Zn₂Cu₉Sr [I4₁/amd] was studied in r2SCAN, where its G-modulus equals 43 GPa and its Young's modulus equals 114 GPa. Tl₂Te₃O₇ [P1̄] was studied in r2SCAN, where its G-modulus equals 15 GPa and its Young's modulus equals 37 GPa. Within r²SCAN+rVV10, SnPdZr [F4̄3m] is found to have a G-modulus of 63 GPa and a Young's modulus of 164 GPa. Tm₄B₆O₁₅ [C2/c] was studied in r2SCAN, where its G-modulus equals 90 GPa and its Young's modulus equals 230 GPa. TiMoB [Cmcm] was studied in r2SCAN, where its G-modulus equals 133 GPa and its Young's modulus equals 336 GPa. Within r2SCAN, Al₂Se₂S [Imm2] is found to have a G-modulus of 22 GPa and a Young's modulus of 54 GPa. TlRh₃Ba₃ [Cmcm] was studied in r2SCAN, where its G-modulus equals 17 GPa and its Young's modulus equals 46 GPa. BiTiO4 [P-1] was studied in r2SCAN, where its G-modulus equals 70 GPa and its Young's modulus equals 181 GPa. Sc6MgIr5 [Immm] was studied in r2SCAN, where its G-modulus equals 69 GPa and its Young's modulus equals 181 GPa. Ca2PrSi4 [Immm] was studied in r2SCAN, where its G-modulus equals 51.3 GPa and its Young's modulus equals 124 GPa. Within r2SCAN, TlNb6Se8 [P-3] is found to have a G-modulus of 53 GPa and a Young's modulus of 131 GPa. La₆BO₆N₃ [Cmcm] was studied in r2SCAN, where its G-modulus equals 58 GPa and its Young's modulus equals 152 GPa. CaFe2Cl8 [C2/c] was studied in r²SCAN+U+rVV10, where its G-modulus equals 5 GPa and its Young's modulus equals 13 GPa. NiCuSbS₃ [P2₁2₁2₁] was studied in r2SCAN, where its G-modulus equals 27 GPa and its Young's modulus equals 69 GPa. Within r²SCAN+rVV10, BaK₂O₂ [P3̄m1] is found to have a G-modulus of 21 GPa and a Young's modulus of 54 GPa. Within r²SCAN+rVV10, As2P3Se9 [P21/c] is found to have a G-modulus of 15 GPa and a Young's modulus of 36 GPa. AlV₂B₆ [P6/mmm] was studied in r2SCAN, where its G-modulus equals 203 GPa and its Young's modulus equals 475 GPa. BiTeO₄ [Cc] was studied in r²SCAN+rVV10, where its G-modulus equals 43 GPa and its Young's modulus equals 112 GPa. CoZrSi [Pnma] was studied in r2SCAN, where its G-modulus equals 96 GPa and its Young's modulus equals 241 GPa. Within r2SCAN, Mo₃B₂ [P4/mbm] is found to have a G-modulus of 186 GPa and a Young's modulus of 467 GPa. Within r2SCAN, Pr7Hg3 [P63mc] is found to have a G-modulus of 12 GPa and a Young's modulus of 34 GPa. Within r²SCAN+rVV10, orthorhombic CrAg₂O₄ is found to have a G-modulus of 13 GPa and a Young's modulus of 37 GPa. GaScSr₂O₅ [Ima2] was studied in r²SCAN+rVV10, where its G-modulus equals 64 GPa and its Young's modulus equals 164 GPa. Within r2SCAN, SnIn₂ZnSb₄ [I4̄2m] is found to have a G-modulus of 24 GPa and a Young's modulus of 62 GPa.